[r²SCAN+rVV10] Mg(BC4N4)2·2H2O (I-42d): mean Mg Bader volume = 4.7 Å³, mean B Bader volume = 2.0 Å³, mean C Bader volume = 12.1 Å³, mean O Bader volume = 20.6 Å³, mean N Bader volume = 22.0 Å³, mean H Bader volume = 1.8 Å³
[r2SCAN] orthorhombic La3Au4In4 (Immm): mean La Bader volume = 23.4 Å³, mean Au Bader volume = 28.6 Å³, mean In Bader volume = 21.8 Å³
[r2SCAN] triclinic Sc3WMn8 (P1): mean Sc Bader volume = 11.5 Å³, mean W Bader volume = 22.9 Å³, mean Mn Bader volume = 16.6 Å³
[r2SCAN] hexagonal Ca3Mg3In2Ga (P-62m): mean Ca Bader volume = 15.9 Å³, mean Mg Bader volume = 11.3 Å³, mean In Bader volume = 52.0 Å³, mean Ga Bader volume = 51.0 Å³